First-principles data

ordered Hg$_{0.75}$Zn$_{0.25}$Te [P-4m2], +1.2% biaxial strain in the (001) plane by LDA => lowest zone-center optical phonon frequency (negative if imaginary) 20.99 cm^-1
forsterite (Mg$_2$SiO$_4$) [Pnma], at 5 GPa by r2SCAN => directional harmonic mean hole mass ⟨1/m$_h$*⟩⁻¹ 2.077 m_e
Na2Ni2CS [P4mm], -1% biaxial strain in the (001) plane by PBEsol => ε$_{zz}$ (z normal to the (001) plane) 1.262 %
BaSrZr$_2$O$_6$ [P4/mmm], -0.75% biaxial strain in the (001) plane by PET-OMAD-S+D3(BJ) (machine-learned potential) => energy difference ΔE with respect to the unstrained lattice 1.923 meV per atom, average of the two in-plane principal stresses (tension taken as positive) -2.957 GPa
MoAg [R-3m] by EAM (force field) => G$_{VRH}$ 38.68 GPa, E$_{Hill}$ 105.6 GPa, VRH Poisson's ratio 0.365, polycrystalline longitudinal sound velocity 4.327 km/s, polycrystalline transverse sound velocity 1.994 km/s, Debye temperature from elastic wave velocities 258.1 K
ordered CdS$_{0.5}$Se$_{0.5}$ [Cm], +3% shear strain between [100] and [010] by r2SCAN => average nearest-neighbor distance ⟨d$_{NN}$⟩ 2.584 angstrom, shortest bond length from S to its first coordination sphere 2.553 angstrom, maximum distance from S to its first-shell neighbors 2.581 angstrom
Pb2HfTiO6 [P4/mmm] by PBE => directional harmonic mean hole mass ⟨1/m$_h$*⟩⁻¹ 0.464 m_e
WMoN2 [Pmm2] by PBEsol => bulk modulus 388 GPa